Calculated properties

| Compound | System | Theory | Remark | Result |
|---|---|---|---|---|
| Ga dangling bond back-bonded to three N atoms near the interface of SiO₂ on the polar faces of Al₀.₂₅Ga₀.₇₅N | 0.6 Å into the Al0.25Ga0.75N from interface 1, the metal face, (0001), of Al0.25Ga0.75N against SiO2, total charge 0, reaction: among the atoms of Ga-H + HCl, a step that breaks Ga-O, Ga-H and Cl-H and forms Al-Cl and H-H | r2SCAN | one path at one site in one model; a more direct path may be much lower; an end point may not be fully relaxed; may include a change elsewhere in the stack; the climb out of an intermediate well exceeds this barrier; more than one step, with one saddle converged; not checked against measurements | forward reaction barrier 0.14 eV |
| rutile TiO₂ codoped with 1 Zn_Ti and 2 F_O per 16 f.u. | lowest-energy configuration found, relaxed to zero stress, space group Cm, parent rutile axes with a ≤ b | PBEsol | the same calculation in r2SCAN+rVV10 missed its lab check; functionals disagree on whether it's polar; the cell is polar, so this may be a frozen ferroelectric's response; undoped rutile TiO2 comes out much too soft | a-axis soft-mode frequency 42 cm-1; soft phonon frequency for polarization along b 42 cm-1; c-axis soft-mode frequency 42 cm-1; soft-mode share of the a-axis lattice permittivity 0.48; ratio of the soft-mode dielectric strength to the ionic permittivity along b 0.48; Δε_soft/ε_ion along c 0.16 |